Computed values

At the hybrid DFT (HSE06) level, a defect pair of a Zn-site vacancy and a N atom occupying an O lattice site in wurtzite ZnO (charge -2, spin 1/2, about Cs symmetry, nucleus: Zn with 1 N at 1.91 Å and 3 O at 1.96 to 2.03 Å, 1.91 Å from the atom with the most spin) (remark: the isotropic part lacks core polarization) shows a principal component of A(⁶⁷Zn) with the smallest absolute value of -25.6 MHz, an intermediate-magnitude principal value of the ⁶⁷Zn hyperfine tensor of -32.1 MHz and a zinc-67 hyperfine interaction along the principal axis of strongest coupling of -35.6 MHz.